Computed values

GGA-PBEsol predicts that TiNbAlC in P-6m2 has a density of states within about 0.2 eV of the Fermi level of 0.347 states/eV per atom.

GGA-PBE predicts that a 2D form of ZrTe2 has a density of states within about 0.2 eV of the Fermi level of 0.331 states/eV per atom.

PBE+D3(BJ) gives MgSe2 in I4/mmm a density of states within about 0.2 eV of the Fermi level of 0.374 states/eV per atom and a mean Fermi velocity of 4.407 10⁵ m/s.

r2SCAN+D3(BJ) predicts that RuBr3 in P63/mcm (-1.2% biaxial strain in the (0001) plane) has a density of states within about 0.2 eV of the Fermi level of 0.693 states/eV per atom, an energy relative to the unstrained cell of 1.168 meV/atom and a mean in-plane stress, positive in tension of -0.467 GPa.

LDA predicts that SnSb2S2Te2 in I-4m2 (remark: doubtful) has a density of states within about 0.2 eV of the Fermi level of 0.373 states/eV per atom.

r²SCAN predicts that Pt3CoGeSi3 in Pm ((001) in-plane biaxial strain of -0.5%) has a density of states within about 0.2 eV of the Fermi level of 0.272 states/eV per atom, an energy relative to the unstrained cell of 0.776 meV/atom and a mean in-plane stress, positive in tension of -1.618 GPa.

optB88-vdW gives Li2PtGa in F-43m ((110) in-plane biaxial strain of -3%) a density of states within about 0.2 eV of the Fermi level of 0.327 states/eV per atom and a mean Fermi velocity of 8.765 10⁵ m/s.

GGA-PBEsol gives alpha′-CoFe a density of states within about 0.2 eV of the Fermi level of 0.825 states/eV per atom, a mean Fermi velocity of 3.618 10⁵ m/s, a spin polarisation near the Fermi level of -62.20 % and a largest spin moment on one atom of 2.715 μB. Measurements on it find an ordered moment of 2.9 μB (for Fe, ordered alloy, neutron diffraction and magnetometer).

PBE+D3(BJ) gives LiCu4PBi2 in P4/mmm a density of states within about 0.2 eV of the Fermi level of 0.306 states/eV per atom.

GGA-PBEsol gives FeBC in P6_3mc (lattice parameters set to OsBC values) a density of states within about 0.2 eV of the Fermi level of 0.279 states/eV per atom, a spin polarisation near the Fermi level of -43.87 % and a largest spin moment on one atom of 2.827 μB.

PBE+rVV10L predicts that a 2D form of SnZrTe4 (+2% equibiaxial in-plane strain) has a density of states within about 0.2 eV of the Fermi level of 0.377 states/eV per atom.

GGA-PBE gives LuNbZr2H6 in Amm2 (P = 1.5 GPa) a density of states within about 0.2 eV of the Fermi level of 0.534 states/eV per atom.

GFN1-xTB (tight binding) predicts that Mo2CoS4 in C2/m ((010) in-plane biaxial strain of +2%, no out-of-plane cell relaxation) has a density of states within about 0.2 eV of the Fermi level of 0.765 states/eV per atom, an energy relative to the unstrained cell of 9.375 meV/atom and a mean in-plane stress, positive in tension of 4.347 GPa.

r²SCAN predicts that BiRuO3 in R3c has a density of states within about 0.2 eV of the Fermi level of 0.639 states/eV per atom.

WC predicts that TaWMo2N4 in P3m1 has a density of states within about 0.2 eV of the Fermi level of 0.344 states/eV per atom.

GGA-PBE predicts that IrNiGeSi in Pmn2_1 (+3% shear, axes [010] and [001]) has a density of states within about 0.2 eV of the Fermi level of 0.186 states/eV per atom.

r²SCAN predicts that a 2D form of Nb5S8 (+3.2% equibiaxial in-plane strain) has a density of states within about 0.2 eV of the Fermi level of 0.418 states/eV per atom.

optB86b-vdW predicts that Ge5C3 in P3m1 (at 8 GPa) has a density of states within about 0.2 eV of the Fermi level of 0.313 states/eV per atom.

RPBE gives hexagonal close-packed Tl a density of states within about 0.2 eV of the Fermi level of 0.488 states/eV per atom, a Drude plasma energy (mean over directions) of 6.640 eV, a Drude plasma energy (in the basal plane) of 6.114 eV, a Drude plasma energy (along c) of 7.583 eV, a resistivity times mean free path, ρλ (mean over directions) of 12.51 10⁻¹⁶ Ω m² and a resistivity times mean free path, ρλ (in the basal plane) of 14.76 10⁻¹⁶ Ω m².

GGA-PBEsol gives Pt2Ge in P6_3/mmc a density of states within about 0.2 eV of the Fermi level of 0.530 states/eV per atom.

GGA-PBEsol gives HfWO4 in Cmmm (-3% uniaxial strain along [001], other dimensions held) a density of states within about 0.2 eV of the Fermi level of 0.645 states/eV per atom.

GGA-PBE gives Sr2TiZrSe6 in P4/mmm a density of states within about 0.2 eV of the Fermi level of 0.258 states/eV per atom.

GGA-PBEsol predicts that Cu3Ni3In2Sb2 in Pmm2 ((001) in-plane biaxial strain of -1.2%) (remark: doubtful: the k-mesh, or the interpolation on it, may be too coarse) has a density of states within about 0.2 eV of the Fermi level of 0.365 states/eV per atom.

RPBE gives TiCu2Al in P4/mmm a density of states within about 0.2 eV of the Fermi level of 0.902 states/eV per atom and a mean Fermi velocity of 3.270 10⁵ m/s.